{"compound": "CaVO2", "space_group": "R-3m", "system": "gap: HSE06, wavelength: 589, thickness: 500", "method": "r2SCAN+U", "theoretical Kane energy EP of the lowest direct interband transition [eV]": 0.08}